Simulation summary

According to DFT-HSE06, ZrAuCuAl (F-43m) has a volume of 16.7 Å³ per atom.
At the DFT-r2SCAN level, scheelite-type calcium molybdenum oxide shows an elastic constant C44 of 37.69 GPa, a Poisson's ratio (Hill average) of 0.291, a longitudinal speed of sound in a polycrystal of 5.735 km/s, a transverse speed of sound in a polycrystal of 3.111 km/s and an elastic Debye temperature of 439.4 K. Experimentally, it has a C44 of 36.9 GPa (tetragonal 4/m, single crystal), a Poisson's ratio of 0.29, a longitudinal speed of sound of 5.601 km/s (tetragonal, single crystal, 298 K, Hill average of single-crystal constants, adiabatic, ultrasonic pulse), a transverse speed of sound of 3.066 km/s (tetragonal, single crystal, 298 K, Hill average of single-crystal constants, adiabatic, ultrasonic pulse) and a Debye temperature of 432.8 K (298 K, from elastic constants, Hill average from single-crystal elastic constants, ultrasonic pulse).
According to PET-OMat-S (machine-learned potential), SnSiGe2 (P3m1) has a volume of 25.9 Å³ per atom.
At the DFT-PBEsol level, BaLa2SnO6 (R3) (+1.5% uniaxial strain along [0001]) shows a calculated smallest direct gap of 3.385 eV.